NaLuTe<sub>2</sub> (P-3m1) by BEEF-vdW → volume 31.7 Å^3/atom
HgSnSe (Cmme), external pressure of 3 GPa by GGA-PBEsol → volume 24.1 Å^3/atom